crystal; space group; system; method; remark; result
a-SiO2 (4.1 F/nm²); -; "etch step (*O)2SiF2 + CF2(g) → (*O)SiF2-CF2-*O (CF2 inserting into the Si-O back bond; once the site has reacted with 1 HF), starting coordination of one Si at the site: 2 F at 1.56, 1.57 Å + 2 O at 1.60, 1.60 Å, scissile bond 1.60 Å, A_cell = 1.45 nm²"; r²SCAN+rVV10; "one patch of a glass that a learned potential made; one site of one small amorphous model; the surface is metastable, as it has a lower form"; "vibrational zero-point correction to ΔE‡ with respect to the pre-reaction adsorption complex 0.04 eV; ZPE correction to the transition-state energy relative to the separated reactants 0.07 eV; zero-point vibrational energy (ZPVE) correction to the pre-reaction adsorption energy 0.03 eV; zero-point term in the energy of reaction, referenced to the separated reactants 0.12 eV"
wurtzite-structured ZnO(0001) thin film with hafnium (0001) top and bottom electrodes shorted together; -; N = 8 cation planes, hexagonal close-packed Hf strained to the film, monodomain; HSE06 band edges on the r²SCAN+rVV10 line-up; "this method missed its lab check; an interface reacted; sensitive to the k-mesh; a band edge is near the Fermi level in r2SCAN+rVV10, so carriers may spill into the film"; "electron SBH at the interface on the tail side of the polarization vector 0.29 eV; φBn at the interface where P points from the film into the electrode 0.51 eV; Φp (P pointing away from the interface) 2.26 eV; hole Schottky barrier height with polarization pointing toward the interface 2.04 eV"
Si(110), with one H on each top Si atom, then modified (H replaced by F: 0.8 per nm²); -; recoil ejection of F from the surface, kick along the outward normal to the F atom, which has 1 F-Si bond to the surface and is outermost, 1.25 nm² cell at 0 K, one trajectory after a recoil of 7.016 eV; r²SCAN molecular dynamics; -; "upward displacement of the F atom at 6.61 fs 0.54 Å; upward displacement of the F atom at 14.26 fs 1.06 Å; upward displacement of the F atom at 23.14 fs 1.57 Å; upward displacement of the F atom at 33.64 fs 2.05 Å; upward displacement of the F atom at 45.64 fs 2.51 Å; upward displacement of the F atom at 60.64 fs 3.00 Å"
p(2×2)-reconstructed Ge(100) slab (initially adsorbate-free, tilted dimers) with HCl added at an areal density of 4.7 nm⁻²; -; recoil ejection of Cl from the surface, individual trajectory of chlorine recoiling perpendicularly outward from the very top of the slab, initial kinetic energy 4.224 eV, 1 Cl–Ge bond to the surface, 0 K, 1.28 nm² cell; r²SCAN molecular dynamics; -; "E⊥(Cl) at t = 12.9 fs 3.23 eV; E⊥(Cl) at t = 23.84 fs 2.30 eV; E⊥(Cl) at t = 41.44 fs 1.36 eV; E⊥(Cl) at t = 61.24 fs 0.87 eV; E⊥(Cl) at t = 85.44 fs 0.60 eV"
antipolar orthorhombic (Pbca) HfO2 doped with 3.12 cat.% Be, charge-compensated by oxygen vacancies on 1.56% of the O sites; -; epitaxially strained to the (111) plane of the polar phase at 0% biaxial strain, in its own lowest-energy orientation, single Hf31BeO63 SQS; r²SCAN+rVV10; -; "Q_Bader(Be), mean 1.76 e; Q_Bader(Hf), mean 2.73 e; Q_Bader(O), mean -1.37 e"
Ta(CH3) adsorbed on Ta-precovered (17.9 nm⁻²) Al-terminated Al3Ta(110); -; in-plane cell area 1.4 nm²; rev-vdW-DF2; "the surface itself rearranges; the layer rearranges into a lower form than its reference"; "minimum Ta-Ta bond length between adsorbate and surface 2.68 Å; closest C(ads)–Ta(surf) contact 2.29 Å; d_Ta–C of the adsorbed species 2.43 Å; longest C–H bond in the adsorbed species 1.12 Å"
GaAs(001)-c(4×4)α, otherwise clean; -; "reaction PH3(g) + Cl* → PH2* + HCl(g) (exchange with a surface group; the molecule's H atom bonds to the surface group's Cl atom, and the rest of the molecule stays on the surface) at a surface Ga atom, neighbouring As with an attached H, centre dimer of its block, surface cell of 1.28 nm²"; rev-vdW-DF2//r²SCAN+rVV10; not checked against measurements; "adsorption energy before reaction (negative if bound) -0.69 eV; reaction energy ΔE, separated reactants → separated products 0.60 eV; reaction energy excluding product desorption (separated reactants to adsorbed products) 0.72 eV"
clean (100) surface of TiN; -; one impact of a neutral 50 eV Ar atom, incident at 75° from the normal, on a line that passes 1.24 Å from N at the top and 1.97 Å from Ti 0.2 Å below the top, slab at 0 K, at the moment of the greatest force on the projectile; DFT-r2SCAN; "not checked against measurements; one trajectory, not a mean"; potential energy relative to the slab at rest and the projectile at infinity 5.03 eV
cubic ordered In0.25Al0.75As; P-43m, cubic; Sc dopant on an In site (Sc_In), alloy with an ordered atomic arrangement; DFT-r2SCAN; -; scandium Bader net charge at a total defect charge of 0 1.69 e
N2H4 adsorbed on Ru(0001) precovered with 2.0 tmm per nm²; -; 1.02 nm² cell, tmm: trimethylenemethane; r²SCAN+rVV10//rev-vdW-DF2; the same calculation in rev-vdW-DF2 missed its lab check on clean surfaces; "chemisorption or physisorption energy (negative if bound) -1.48 eV; adsorption energy penalty vs. the clean surface (positive = weaker binding) 0.44 eV"
ZnO; -; Ga–vacancy complex (Ga_Zn–V_Zn), most stable configuration of each charge state; DD-r²SCAN; not checked against measurements; "relaxation volume ΔV_rel of the +1 charge state, Fermi energy at the valence band edge 4.9 Å3; trace of the relaxation volume tensor for q = +1, EF at the CBM 7.3 Å3; strain derivative of the defect formation energy, dE_f/dε, for biaxial tension in the (001) plane, q = +1, EF at the VBM -41 meV/%; dE_f/dε for uniaxial stress ∥ [100] (ε > 0 in tension, q = +1, EF = E_VBM, min. over orientations) -19 meV/%; max. dE_f/dε over orientations (uniaxial stress ∥ [100], tensile ε > 0, q = +1, EF = E_VBM) -8 meV/%"
the reaction Si2Cl6* → SiCl2SiCl3* + Cl* on Co/Si-terminated CoSi2(110); -; -; harmonic transition-state theory on RPBE//rev-vdW-DF2; DFT didn't follow the whole path; "base-10 logarithm of the per-site reverse rate constant in s⁻¹ at 300 °C and unit coverages -0.7; log10 of the probability of reaction per surface impingement from the gas at 300 °C -16.4"
amorphous In-Ga-Zn-O (In:Ga:Zn = 5:1:3); -; "O atom (bonded to 2 In and 1 Zn; 3.96 Å from the defect) at an O vacancy holding two H (charge 0; as two H on metals; the missing O was bonded to 2 In and 2 Zn; nearest metals In at 2.1 Å, Zn at 2.3 Å, In at 2.4 Å, Zn at 2.6 Å and Zn at 3.7 Å)"; LAK on r²SCAN geometries; "such values missed their lab check; a learned potential made the glass"; nuclear quadrupole coupling constant C_Q of ¹⁷O 4.87 MHz
Ti-doped ZnO (P63mc, 6.25% of Zn sites substituted, 2.6×10²¹ cm⁻³); -; periodic neutral doping, host r2SCAN lattice, single mirror plane at the site, without spin-orbit coupling; DFT-r2SCAN; "not checked against measurements; another form is close in energy, and other methods may prefer it"; "Fermi level position above the conduction band edge of the undoped host in the rigid-band approximation (RBA) at the same electron count 1.769 eV; Fermi-level density of states N(EF) for the same number of electrons in rigid host bands 3.3e+21 per eV per cm³"
Zn-substituted InSb (F-43m, 3.12% Zn occupancy on the In site, 4.5×10²⁰ cm⁻³); -; periodically repeated neutral impurity, at the pure host's r2SCAN+rVV10 lattice constants, SOC not included; LAK on r²SCAN geometries; the same calculation in HSE06 missed its lab check; "rigid-band blue shift of the absorption edge of the undoped host at the same hole density 0.399 eV; optical effective mass of the undoped host at the same hole concentration in the rigid-band approximation 0.380 m0; bare plasma energy for the same number of holes in the rigid bands of the undoped host 1.28 eV"
H at an O vacancy near the interface of SiO2 with Si-strained Si0.75Ge0.25(001); -; depth in Si0.75Ge0.25 = 0.3 Å, relative to interface 1; DFT-r2SCAN; "one site in one model; not checked against measurements"; defect passivation energy with a reservoir of H2 molecules and a mid-gap Fermi level in Si0.75Ge0.25 (negative for an exothermic reaction) 0.48 eV
4H-SiC; P63mc, hexagonal; complex of a F dopant on a C site and a vanadium dopant on a Si site, 4H polytype, charge +3, spin 1/2, on the quasi-cubic site of C and the quasi-cubic site of Si, about C1 symmetry, nucleus: V with 4 C at 1.89 to 2.18 Å and 3 Si at 2.56 to 2.62 Å, part of the defect and with the most spin; DD-PBE0 on HSE06 geometries; not checked against measurements; CQ(⁵¹V) -10.2 MHz
Si3Ge:Tl (P-4m2, [Tl] = 7.5×10²⁰ cm⁻³, 2.08% of Si sites); -; ordered (non-random) alloy, ordered array of neutral dopants, site adjacent to 2 Si and 2 Ge atoms, undoped-host r2SCAN cell, site point group C2v, SOC off; LAK on r²SCAN geometries; "the same calculation in HSE06 missed its lab check; another form is close in energy, and other methods may prefer it"; "c-axis optical effective mass of the pure host with the Fermi level rigidly shifted to give the same hole density 0.359 m0; optical effective mass perpendicular to the c axis of the undoped host in the rigid-band approximation at the same hole concentration 0.358 m0"
BP:Be (F-43m, [Be] = 2.7×10²¹ cm⁻³, 6.25% of the B sublattice); -; periodic dopants in charge state q = 0, undoped lattice parameters from r2SCAN, w/o SOC; LAK on r²SCAN geometries; the same calculation in HSE06 missed its lab check; "optical effective mass of the undoped host at the same hole concentration in the rigid-band approximation 0.449 m0; bare plasma energy for the same number of holes in the rigid bands of the undoped host 2.87 eV"
a free-standing (110) film of 4 cation layers cut from rutile (P42/mnm) GeO2; -; 2×1 cell, with 1 × (O added as a peroxide) on each face per 36 Å² cell; one-shot HSE06 on r²SCAN+rVV10 orbitals and geometries; not checked against measurements; "surface energy σ (mean of both faces, relative to the crystal and free O2 at 0 K) 1.71 J/m^2; E − E(bulk P42/mnm rutile + free O2) at 0 K 478.7 meV per cation; adsorption energy per O atom as peroxide, relative to the bare film and O2 (negative if favorable) 1.534 eV; change in ionization potential relative to the bare film (from the bulk VBM, averaged over both surfaces) 0.13 eV"
the gas-phase dissociative ionization e⁻ + WHEt5 → WEt5⁺ + H + 2 e⁻; -; -; ωB97M-V//ωB97X-D3(BJ); not checked against measurements; thermochemical threshold Eth(0 K) 8.23 eV
cubic BN; -; Ni dopant on a B site (Ni_B), charge -1, spin 1, about Cs symmetry, nucleus: Ni with 4 N at 1.81 to 1.82 Å, part of the defect and with the most spin; DD-PBE0 on HSE06 geometries; -; ∫(ρ↑ − ρ↓) dV over the atom's Voronoi cell 1.522 electrons
Al(N(CH3)2)Cl2 adsorbed on Al/Cu-terminated η2-CuAl(001) (axes b < c < a); -; -; optB88-vdW//rev-vdW-DF2; the same calculation in rev-vdW-DF2 missed its lab check; "chemisorption or physisorption energy (negative if bound) -2.74 eV; E_f [Al(s)/CH4(g)/NH3(g)/HCl(g)/H2(g) references] -3.58 eV"
ordered Hf0.5Zr0.5O2; Pc, monoclinic; W dopant on a Hf site (W_Hf), polar orthorhombic phase, Hf and Zr in alternate (001) planes, charge 0, spin 1, about C1 symmetry, nucleus: W with 7 O at 2.03 to 2.26 Å, part of the defect and with the most spin; DFT-HSE06; "transition-metal guests' couplings missed their lab check; much of the isotropic part may be the PAW potential's error; the PAW potential made test molecules' isotropic parts too large; the orbital term is left out, and may be large; the isotropic part lacks core polarization; in a test radical the isotropic part was over 25% off the all-electron value"; "¹⁸³W hyperfine tensor principal value of smallest magnitude -164 MHz; ¹⁸³W A-tensor principal component with the second-largest absolute value -190 MHz; ¹⁸³W principal hyperfine coupling constant of largest magnitude -193 MHz"
amorphous ternary oxide containing indium and gallium in a mole ratio of 1 to 2; -; "Ga atom (neighbours O at 1.78, 1.90 and 1.97 Å; H at 1.54 Å; nearest metal Ga at 2.94 Å; 1.54 Å from the defect) at an O vacancy with one H 4.3 Å away (charge +1; as H on metal; the missing O was bonded to 1 In and 2 Ga; the metals nearest to the vacant site are Ga at 1.9 Å, In at 2.0 Å, Ga at 2.3 Å, In at 2.9 Å and Ga at 3.5 Å)"; DFT-r2SCAN; "such values missed their lab check; a learned potential made the glass"; "⁷¹Ga quadrupolar coupling constant C_Q -31.1 MHz; asymmetry ηQ of the quadrupole coupling tensor 0.76"
amorphous ternary oxide containing indium and zinc in a mole ratio of 5 to 1; -; "In atom (with a share of the trapped electrons; neighbours O at 2.20, 2.21, 2.23, 2.25 and 2.25 Å; nearest metal In at 2.78 Å; 2.31 Å from the defect) at interstitial H (charge -1; as a hydroxyl; nearest metals Zn at 2.2 Å, In at 2.3 Å, In at 2.6 Å, In at 2.8 Å and In at 3.4 Å)"; LAK ΔSCF on r²SCAN geometries; "not checked against measurements; a learned potential made the glass; it may ionize in a larger cell; metals trap two of the electrons, and in HSE06 such forms are almost never as stable as charge +1; without the cell's charged background, about 0.2 eV higher per unit of positive charge"; indium 3d core-level binding energy minus its mean value in the film without defects -0.44 eV
AlN; -; B–Sc complex (B_Al–Sc_Al), charge -1, spin 1/2, about C1 symmetry, nucleus: Sc with 5 N at 2.08 to 2.86 Å, part of the defect and with the most spin; PBEsol on HSE06 geometries; -; ∫(ρ↑ − ρ↓) dV over the atom's Voronoi cell 0.273 electrons
the reaction acac* + H2O2* → Hacac* + OOH* on Ni(111); -; Hacac: acetylacetone (enol), acac: acetylacetonate; optB88-vdW//rev-vdW-DF2; "the same calculation in rev-vdW-DF2 missed its lab check; only an estimate, as no saddle converged; a reactant or product has no intact minimum"; barrier height from the separately adsorbed reactants 0.28 eV
gaseous AsCl; -; name: arsenic monochloride; binary-encounter-Bethe (BEB) theory on G0W0 levels//ωB97X-D3(BJ); not checked against measurements; "Maxwellian electron-impact ionization rate coefficient at Te = 2 eV 3.4e-16 m³/s; Maxwellian electron-impact ionization rate coefficient at Te = 3 eV 2.4e-15 m³/s; Maxwellian electron-impact ionization rate coefficient at Te = 5 eV 1.4e-14 m³/s; Maxwellian electron-impact ionization rate coefficient at Te = 10 eV 6.4e-14 m³/s"
monoclinic ZrO2; -; Nb–F complex (Nb_Zr–F_i), charge -1, spin 1/2, about C1 symmetry, nucleus: O with 1 Nb at 1.99 Å and 2 Zr at 2.07 to 2.08 Å, 1.99 Å from the atom with the most spin; PBEsol on HSE06 geometries; -; "¹⁷O isotropic hyperfine coupling constant 3.86 MHz; ¹⁷O dipolar hyperfine coupling T (A∥ = a_iso + 2T) -3.62 MHz; nuclear quadrupole coupling constant of ¹⁷O 2.07 MHz; ∫(ρ↑ − ρ↓) dV over the atom's Voronoi cell 0.035 electrons"
reaction Hf(NH3)CpCl* → Hf(NH2)CpCl* + H* on Hf/N-terminated HfN(100); -; -; rev-vdW-DF2; "this method missed its lab check; the barrier may be too low, as DFT didn't follow the whole path"; forward barrier Ea,fwd, referenced to the adsorbed reactant 0.75 eV
reaction Rh(EtCp)(cod)* → Rh(cyclo[C(CHCH3)CHCHCHCH])(cod)* + H* on Rh(211) precovered with 11.2 H per nm²; -; 1.78 nm² cell, cod: 1,5-cyclooctadiene; RPBE//rev-vdW-DF2; -; "ETS − E(gas-phase reactant) 1.88 eV; change in transition-state energy from the clean surface, with both energies relative to the gas 0.85 eV"